Computed values

formula & space group & functional & remark & mixing enthalpy with respect to P42/mmc CuO and P42/mmc NiO [meV per atom] \\
\hline
CuNiO2 & I4122 & r²SCAN-L & doubtful: it includes the strain energy of another functional's geometry & 5.907 \\